compound, system, method, remark, result
reaction SiN(CH3)2* → N(CH3)2* + Si* on Si-terminated tetragonal WSi2(112), -, optB88-vdW//rev-vdW-DF2, "the same calculation in rev-vdW-DF2 missed its lab check; no saddle, as the path falls straight to the products; the top lies below the separated reactants or products", energy of the highest point on the proposed path relative to the adsorbed reactant -0.10 eV
the reaction HI* → H* + I* on Al-terminated Al3Ta(110), -, optB88-vdW//rev-vdW-DF2, "the same calculation in rev-vdW-DF2 missed its lab check; no saddle, as the path falls straight to the products; the top lies below the separated reactants or products", "energy of the highest point on the proposed path relative to the adsorbed reactant -0.01 eV; maximum energy along the proposed reaction path, relative to the gas-phase reactant -0.37 eV"
dissociation of adsorbed RhCl2 into adsorbed RhCl and Cl on O-precovered Rh(111) (9.9 O atoms per nm²), cell cross-section 1.01 nm^2, rev-vdW-DF2, "this method missed its lab check on clean surfaces' barriers; the layer rearranges into a higher form than its reference, and a lower one may exist; the barrier may be too high, as the path starts above the reactants' lowest state; the search may have missed a lower arrangement of the layer; no saddle, and the path may rise further", energy of the highest point on the proposed path relative to the adsorbed reactant 0.55 eV; maximum of the proposed path's energy profile (separately adsorbed products set to zero) 0.03 eV
reaction Ir(MeCp)(cod)* → Ir(cyclo[CCH2CH2CHCHCH2CH2CH])(MeCp)* + H* on Ir(111), "cod: 1,5-cyclooctadiene", RPBE//rev-vdW-DF2, "no saddle was found on the path; the reactant is unbound in this method, so this means little", energy of the highest point on the proposed path relative to the adsorbed reactant 1.57 eV